First-principles data

## Zr5Te2Se2 in C2/m, No. 12
DFT (LDA) results
formation energy: -1.10 eV/atom

## ordered W0.5Mo0.5SSe in P-6m2, No. 187, ε_[1-100] = +2%, uniaxial
PET-OMat-S+D3(BJ) (machine-learned potential) results
volume: 18.9 Å³/atom

## Mn2AuIn in P4/mmm, No. 123
DFT-PBE results
density of states within about 0.4 eV of the Fermi level: 0.590 states/eV per atom
largest spin moment on one atom: 3.665 μB

## Cu2O in Pn-3m, No. 224
HSE06+D3(BJ) results
theoretical smallest direct gap: 2.046 eV
experimental value: band gap 2.17 eV

## CuInSSe in I212121, No. 24, -3% (001) biaxial strain
MACE-MPA-0 (machine-learned potential) results
energy relative to the unstrained cell: 7.792 meV/atom
mean in-plane stress, positive in tension: -1.791 GPa

## WTiTe4 in Cm, No. 8
rev-vdW-DF2 results
density of states within about 0.2 eV of the Fermi level: 0.646 states/eV per atom

## GeSb2S2Te2 in R3m, No. 160
hybrid DFT (HSE06) results
remark: doubtful: the step to a band edge, which was taken from another method's bands, may not hold here
theoretical band gap: 0.42 eV

## 1T'-TaTe2 in C2/m, No. 12, ε_[100] = -1%, uniaxial
DFT (LDA) results
density of states within about 0.2 eV of the Fermi level: 0.360 states/eV per atom

## LaCu2InO4 in C2/m, No. 12, -2% (001) biaxial strain
SevenNet-0 (machine-learned potential) results
remark: without LO-TO splitting
highest zone-center phonon: 674 cm-1

## CaZn3O4 in Amm2, +2% biaxial strain in the (010) plane, other dimensions held
mBJ results
hole mass (harmonic mean over directions): 1.512 m_e

## ordered Zr0.5Ti0.5Se2 in P-4m2, No. 115
DFT-PBEsol results
formation energy: -0.93 eV/atom

## AlInO3 in R3c, No. 161, -0.8% (0001) biaxial strain
DFT-PBEsol results
theoretical band gap: 2.46 eV